Simulation summary

Tl5Nb2S4Br9 in Immm / r2SCAN+rVV10 / elastic stiffness constant C44 20.1 GPa / elastic stiffness constant C55 5.5 GPa / elastic stiffness constant C66 7.8 GPa
MgNbB4 in P6/mmm, hexagonal / DFT-r2SCAN / shortest B–B bond length 1.76 Å / minimum Nb–B interatomic distance 2.46 Å / minimum Mg–B interatomic distance 2.52 Å
CaV2Ga4 in I4/mmm / DFT-r2SCAN / V quadrupolar coupling constant C_Q (absolute value) 5.44 MHz / highest V NQR frequency 1.17 MHz / V_zz at the Ga nucleus -7.57 ×10²¹ V/m² / quadrupole asymmetry parameter for gallium 0.45 / Ga quadrupolar coupling constant C_Q (absolute value) 31.3 MHz / highest Ga NQR frequency 16.2 MHz
Sc3Ru5Si2 in P4/mbm / DFT-r2SCAN / real part of the dielectric constant at a wavelength of 633 nm 7.3 / ε″(633 nm) 13
Sr2NiPt4Sn3 in P-4m2, tetragonal / DFT-r2SCAN / net spin moment 0.0 μ_B/atom
Ag2PbAlF8 in P-1 / r2SCAN shifted to the HSE06 gap / theoretical absorption onset relative to the band gap 0.10 eV / direct absorption onset at α = 10 μm⁻¹ 0.83 eV / absorption coefficient at 589 nm from direct transitions 2.1 per μm / photovoltaic efficiency limit of a 0.5 μm film from direct optical transitions 16.9 %
Hf2FeRh in P4/mmm, tetragonal / DFT-r2SCAN / net spin moment 0.0 μ_B/atom
Mg12In3Al in P4/mmm / DFT-r2SCAN / In 5s PDOS at E_F (states/eV/In atom) 0.058 / In 5p PDOS at E_F (states/eV/In atom) 0.63 / Al 3p PDOS at E_F (states/eV/Al atom) 0.65
Sc11Nb3O24 in P1, triclinic / r2SCAN shifted to the HSE06 gap / refractive index (589 nm, 50° from c) 2.14 / refractive index at 589 nm in a direction 46° from the a axis 2.19 / refractive index for 589 nm light polarised at an angle of 38° to the b-axis 2.19
Rb2YPuTe4 in P2/m, monoclinic / DFT-HSE06 / theoretical energy band gap 2.0 eV
Rb2Fe2O(AsO4)2 in Pnma, orthorhombic / r2SCAN+U shifted to the HSE06 gap / refractive index for 589 nm light polarised parallel to the a-axis 1.87 / refractive index at 589 nm for light polarized along b 1.85 / refractive index n in the crystallographic c direction at λ = 589 nm 1.80
Sr3Ga3N5 in P-1, triclinic / DFT-r2SCAN / band gap pressure coefficient 48.2 meV/GPa / theoretical band gap volume deformation potential -4.90 eV / theoretical derivative of the smallest direct gap with respect to ln V -4.90 eV / bulk modulus −V(∂P/∂V) 102 GPa